{"compound": "orthorhombic Zr6PtZn5", "space_group": "Immm", "method": "r2SCAN", "elastic modulus c11 [GPa]": 182, "elastic modulus c12 [GPa]": 102, "elastic modulus c13 [GPa]": 77.3, "elastic modulus c22 [GPa]": 140, "elastic modulus c23 [GPa]": 116, "elastic modulus c33 [GPa]": 180}
{"compound": "Y6Co2Al", "space_group": "Immm", "method": "r2SCAN", "elastic modulus c44 [GPa]": 34.8, "elastic modulus c55 [GPa]": 31.9, "elastic modulus c66 [GPa]": 33.4}